Simulation summary

ζ-Nb2O5, molybdenum at an interstitial site, chemical potentials referenced to the elemental phases by rev-vdW-DF2 with HSE06 band edges (remark: a lower state may be missing; an unsure finite-size correction; not checked against measurements) → defect formation energy at mid-gap -3.64 eV, preferred defect charge q with the electron chemical potential at mid-gap 6 e